Computed values

compound & case & theory & remark & result \\
\hline
amorphous gallium zinc oxide with an atomic Ga:Zn ratio of 1:5 & Zn atom (bonded to 4 O at 1.96 to 2.04 Å), defect-free, quenched sample 7 & DFT-r2SCAN & such values missed their lab check; a learned potential made the glass & ⁶⁷Zn quadrupole coupling constant (C_Q) 16.4 MHz; quadrupolar asymmetry parameter η$_Q$ 0.70 \\
amorphous gallium zinc oxide with an atomic Ga:Zn ratio of 1:2 & Zn atom (bonded to 3 O at 1.83 to 1.94 Å), defect-free, quenched sample 4 & HSE06 on r2SCAN geometries & such values missed their lab check; a learned potential made the glass & ⁶⁷Zn quadrupole coupling constant (C_Q) 54.1 MHz \\
amorphous multicomponent oxide with In, Ga and Zn cations in a mole ratio of 1:1:4 & Zn atom (bonded to 4 O at 1.93 to 1.97 Å), defect-free, quenched sample 6 & DFT-r2SCAN & such values missed their lab check; a learned potential made the glass & ⁶⁷Zn quadrupole coupling constant (C_Q) 6.6 MHz; quadrupolar asymmetry parameter η$_Q$ 0.84 \\
amorphous In-Ga-Zn oxide (In:Ga:Zn = 1:1:2) & Zn atom (bonded to 4 O; 3.82 Å from the defect) at interstitial H (charge +1; as a hydroxyl; nearest metals Zn at 2.4 Å, Zn at 2.6 Å, Zn at 2.8 Å, Ga at 2.9 Å and In at 3.0 Å) & DFT-r2SCAN & such values missed their lab check; a learned potential made the glass; includes a lasting rearrangement of the glass & ⁶⁷Zn quadrupole coupling constant (C_Q) 20.3 MHz; quadrupolar asymmetry parameter η$_Q$ 0.71 \\
amorphous multicomponent oxide with In, Ga and Zn cations in a mole ratio of 2:1:3 & Zn atom (bonded to 4 O at 1.94 to 2.00 Å), defect-free, quenched sample 7 & DFT-r2SCAN & such values missed their lab check; a learned potential made the glass & ⁶⁷Zn quadrupole coupling constant (C_Q) -11.9 MHz; quadrupolar asymmetry parameter η$_Q$ 0.79 \\
amorphous In-Zn oxide (In:Zn = 2:1) & Zn atom (bonded to 4 O; to 5 O without the defect; 3.14 Å from the defect) at an O vacancy holding two H (charge 0; as two H on metals; the missing O was bonded to 2 In and 2 Zn; nearest metals Zn at 2.1 Å, In at 2.3 Å, In at 2.5 Å, In at 3.0 Å and Zn at 3.3 Å) & DFT-r2SCAN & such values missed their lab check; a learned potential made the glass; includes a lasting rearrangement of the glass & ⁶⁷Zn quadrupole coupling constant (C_Q) 21.2 MHz; quadrupolar asymmetry parameter η$_Q$ 0.59 \\
amorphous gallium zinc oxide with an atomic Ga:Zn ratio of 1:1 & Zn atom (bonded to 4 O; 2.54 Å from the defect) at interstitial H (charge -1; as a hydroxyl; nearest metals Zn at 2.5 Å, Ga at 2.5 Å, Zn at 2.5 Å, Ga at 2.6 Å and Ga at 3.0 Å) & LAK on r2SCAN geometries & such values missed their lab check; a learned potential made the glass; metals trap two of the electrons; includes a lasting rearrangement of the glass & ⁶⁷Zn quadrupole coupling constant (C_Q) -23.9 MHz \\
amorphous indium zinc oxide with an atomic In:Zn ratio of 5:1 & Zn atom (bonded to 4 O; 3.63 Å from the defect) at interstitial H (charge -1; as H on metal; nearest metals In at 1.8 Å, In at 1.9 Å, In at 3.0 Å, In at 3.5 Å and Zn at 3.6 Å) & LAK on r2SCAN geometries & such values missed their lab check; a learned potential made the glass; usually not the lowest form at this charge; the sign means little, as η is near 1 & ⁶⁷Zn quadrupole coupling constant (C_Q) 14.8 MHz \\